Calculated properties

LDA predicts that Nb in Im-3m has a bulk modulus of 195 GPa. When it is measured, the bulk modulus is 170.2 GPa (300 K). rSCAN gives Sr2HfSnO6 in P4/mbm (remark: doubtful: it includes the strain energy of another functional's geometry) an energy relative to the I4/m order of 7.646 meV/atom. PBE predicts that body-centered cubic elemental lead (remark: doubtful) has an energy relative to the fcc structure of 27.73 meV/atom. r2SCAN+SOC gives rock-salt HfN in Fm-3m a density of states within about 0.2 eV of the Fermi level of 0.293 states/eV per atom and a mean Fermi velocity of 11.00 10⁵ m/s.